Simulation summary

Within PBEsol, ScRh6SiP3 (No. 174) is found to have a resistivity at 300 K of a square wire 8 nm wide of 124.5 μΩ cm.
rock-salt zirconium monocarbide was studied in PBEsol, where its resistivity at 300 K of a square wire 8 nm wide equals 44.0 μΩ cm.
Within PBEsol, CaZrAs2 (No. 166) is found to have a resistivity at 300 K of a square wire 8 nm wide of 70.0 μΩ cm.
Within PBEsol, LaPd5 (P6/mmm) is found to have a resistivity at 300 K of a square wire 8 nm wide of 38.6 μΩ cm.
YAgSn (P63mc) was studied in PBEsol, where its resistivity at 300 K of a square wire 8 nm wide equals 69.7 μΩ cm.
Within PBEsol, Pd3Se2 (No. 155) is found to have a resistivity at 300 K of a square wire 8 nm wide of 42.4 μΩ cm.
Within PBEsol, YRhAl (No. 62) is found to have a resistivity at 300 K of a square wire 8 nm wide of 36.4 μΩ cm.
Ca2Ni2Rh (No. 71) was studied in PBEsol, where its resistivity at 300 K of a square wire 8 nm wide equals 20.0 μΩ cm.
BaRh5As3 (No. 63) was studied in PBEsol, where its resistivity at 300 K of a square wire 8 nm wide equals 102.5 μΩ cm.
Ge5Se6 (No. 12) was studied in PBEsol, where its resistivity at 300 K of a square wire 8 nm wide equals 126.1 μΩ cm.
Sc10Tl4O3 (No. 139) was studied in PBEsol, where its resistivity at 300 K of a square wire 8 nm wide equals 66.7 μΩ cm.
Sc4SiSe3 (No. 139) was studied in PBEsol, where its resistivity at 300 K of a square wire 8 nm wide equals 31.0 μΩ cm.
aluminum diboride (No. 191) was studied in PBEsol, where its resistivity at 300 K of a square wire 8 nm wide equals 12.1 μΩ cm.
Within PBEsol, NbCu2 (No. 191) is found to have a resistivity at 300 K of a square wire 8 nm wide of 4.8 μΩ cm.
Sc6Te2S (No. 14) was studied in PBEsol, where its resistivity at 300 K of a square wire 8 nm wide equals 192.5 μΩ cm.
ScHf6N8 (No. 225) was studied in PBEsol, where its resistivity at 300 K of a square wire 8 nm wide equals 23.0 μΩ cm.